Simulation summary

crystal  case  theory  remark  segregation energy ΔE_seg from a bulk Mo substitutional site (negative if bound) [eV]
Re at the bcc Mo Σ19 (116)[1-10] symmetric tilt boundary  substitutional at a Mo site 2.3 Å from the GB plane, one solute per 0.61 nm²  r2SCAN  this method missed its lab check  -0.15